First-principles data

At the B3LYP-D4/C-PCM level, the GeH2(SiH3)-H cluster modelling SiGe, with its Ge-H bond oxidized by H2O2 + HF in aqueous solution (3 further explicit waters, etchant at 1 mol/L, its parts already together, one-step oxidation) (remark: this method missed its lab check; B3LYP-D4 and ωB97M-V disagree, so the saddle may be misplaced; ωB97M-V's barriers for Ge and SiGe are far above those from measured etch rates) shows a Gibbs energy rise at 25 °C (between the two points that set ωB97M-V's barrier) of 110.7 kJ/mol.
At the B3LYP-D4/C-PCM level, H3PO4-assisted hydrolysis of the Si–O bond in SiF3-OHf(OH)3 (hafnium silicate cluster model) in aqueous solution (3 further explicit waters, etchant at 1 mol/L, associative path) (remark: this method missed its lab check; the metal has fewer neighbors than in many solids, so may react far more easily than its film; the metal may hold too few waters; forms with a further bridge, which can be much lower, were left out) shows a Gibbs energy rise at 25 °C (between the two points that set ωB97M-V's barrier) of 61.2 kJ/mol.
At the B3LYP-D4/C-PCM level, Ge–N bond breaking by HF2⁻(aq) in the GeF3-NHGe(OH)3 cluster model of an oxidized Ge nitride surface (3 further explicit waters, etchant at 1 mol/L, associative path) (remark: this method missed its lab check) shows a Gibbs energy rise at 25 °C (between the two points that set ωB97M-V's barrier) of 51.9 kJ/mol.
According to B3LYP-D4/C-PCM, neutral Si–O bond hydrolysis in Si(GeH3)3–OH (SiGe cluster model) in water (3 further explicit waters, in pure water, associative path) (remark: this method missed its lab check) has a Gibbs energy rise at 25 °C (between the two points that set ωB97M-V's barrier) of 95.1 kJ/mol.
At the B3LYP-D4/C-PCM level, the aqueous-phase HF attack that cleaves the Ti–O bond of the Ti-silicate model cluster Ti(OSiH3)2(OH)-OSiH3 (3 further explicit waters, etchant at 1 mol/L, a path on which the metal first binds the new group) (remark: this method missed its lab check; the metal has fewer neighbors than in many solids, so may react far more easily than its film; the metal may hold too few waters; ωB97M-V's barriers on metals are below measured ones; forms with a further bridge, which can be much lower, were left out) shows a Gibbs energy rise at 25 °C (between the two points that set ωB97M-V's barrier) of 37.7 kJ/mol.
At the B3LYP-D4/C-PCM level, the aqueous cleavage of the Si-O bond of SiF-O at a corner of the cube Si8O12, whose other corners bear H (a cluster model of SiO2) by acid hydrolysis with H3O⁺ (3 further explicit waters, etchant at 1 mol/L, associative path) (remark: this method missed its lab check; probably too high, as the hydronium must stay beside the bond) shows a Gibbs energy rise at 25 °C (between the two points that set ωB97M-V's barrier) of 110.5 kJ/mol.
According to B3LYP-D4/C-PCM, the aqueous cleavage of the Si-O bond of Si(OH)2-O in the ring Si(OH)2O(SiH2O)4 (a cluster model of SiO2) by H2F3⁻ (3 further explicit waters, etchant at 1 mol/L, associative path) (remark: this method missed its lab check) has a Gibbs energy rise at 25 °C (between the two points that set ωB97M-V's barrier) of 47.2 kJ/mol.
According to B3LYP-D4/C-PCM, the aqueous cleavage of the Sn-N bond of SnF3-NHSn(OH)3 (a cluster model of the oxidised surface of a nitride of Sn) by HF2⁻ (3 further explicit waters, etchant at 1 mol/L, a path on which the metal first binds the new group) (remark: this method missed its lab check; the metal has fewer neighbors than in many solids, so may react far more easily than its film; the metal may hold too few waters; ωB97M-V's barriers on metals are below measured ones; forms with a further bridge, which can be much lower, were left out) has a Gibbs energy rise at 25 °C (between the two points that set ωB97M-V's barrier) of 115.3 kJ/mol.
According to B3LYP-D4/C-PCM, aq. HO2⁻ oxidation of SiH2(SiH3)-SiH3 (Si-Si bond, Si cluster model) (6 further explicit waters, etchant at 1 mol/L, multistep oxidation) (remark: this method missed its lab check) has a Gibbs energy rise at 25 °C (between the two points that set ωB97M-V's barrier) of 63.6 kJ/mol.
At the B3LYP-D4/C-PCM level, the aqueous cleavage of the Si-Si bond of Si(OH)3-SiH2BH3⁻ (a cluster model of boron-doped silicon) by HF2⁻ (3 further explicit waters, etchant at 1 mol/L, associative path) (remark: this method missed its lab check; continuum solvation is poor at so high a charge) shows a Gibbs energy rise at 25 °C (between the two points that set ωB97M-V's barrier) of 148.6 kJ/mol.
According to B3LYP-D4/C-PCM, the aqueous cleavage of the Si-O bond of Si(OSiH3)2(O⁻)-OSiH3 (a cluster model of SiO2 in an alkali) by F⁻ (3 further explicit waters, etchant at 1 mol/L, associative path) (remark: this method missed its lab check; a structure keeps a stray imaginary mode; continuum solvation is poor at so high a charge) has a Gibbs energy rise at 25 °C (between the two points that set ωB97M-V's barrier) of 91.5 kJ/mol.
At the B3LYP-D4/C-PCM level, the wet-etch step in which aqueous F⁻ breaks the Zr-O bond of the ZrO2 cluster model Zr(OH)3-OZr(OH)3 (6 further explicit waters, etchant at 1 mol/L, a path on which the metal first binds the new group) (remark: this method missed its lab check; the metal has fewer neighbors than in many solids, so may react far more easily than its film; the metal may hold too few waters; ωB97M-V's barriers on metals are below measured ones; forms with a further bridge, which can be much lower, were left out) shows a Gibbs energy rise at 25 °C (between the two points that set ωB97M-V's barrier) of 50.4 kJ/mol.
According to B3LYP-D4/C-PCM, the aqueous cleavage of the Si-Ge bond of Si(GeH3)3-GeH3 (a cluster model of SiGe) by NH2O⁻ (3 further explicit waters, etchant at 1 mol/L, associative path) (remark: this method missed its lab check; ωB97M-V's barriers for Ge and SiGe are far above those from measured etch rates) has a Gibbs energy rise at 25 °C (between the two points that set ωB97M-V's barrier) of 80.7 kJ/mol.
At the B3LYP-D4/C-PCM level, hydrolytic Si–O bond scission of Si(OH)3-OH by H3O⁺ in aqueous acid (1 further explicit water, etchant at 1 mol/L, associative path) (remark: this method missed its lab check; with so few waters the barrier may be far off) shows a Gibbs energy rise at 25 °C (between the two points that set ωB97M-V's barrier) of 66.6 kJ/mol.